Calculated properties

- Au3CuLa4 (space group No. 25): OFR2 (remark: doubtful: it includes the strain energy of another functional's geometry) formation energy per atom -0.68 eV atom⁻¹
- GeMnPt (space group No. 194): DFT-PBEsol single-crystal elastic constant C11 248.8 GPa, single-crystal elastic constant C12 177.1 GPa, single-crystal elastic constant C13 86.48 GPa, single-crystal elastic constant C33 204.0 GPa, single-crystal elastic constant C44 27.57 GPa, νH 0.383
- Mg2PbS3 (space group No. 156): PBE0 theoretical direct gap Eg,dir 3.089 eV
- MoNi2TaTi2 (space group No. 99): PET-OMat-S (machine-learned potential) single-crystal elastic constant C44 26.57 GPa, νH 0.386, longitudinal wave speed cL in a polycrystal 4.852 km s⁻¹, polycrystalline shear wave velocity 2.092 km s⁻¹, Debye temperature from elastic constants 287.5 K